Br-substituted H/4H-SiC(000-1) (one H atop each outermost C, 3.1 H per nm² replaced), 0.98 nm² surface cell
functional: RPBE//r2SCAN+rVV10
remark: on the hexagonally stacked one of this polytype's two terraces; r2SCAN+rVV10 missed its lab check on level shifts
surface-modification-induced change in vacuum level relative to the electrostatic potential at the slab center: 1.12 eV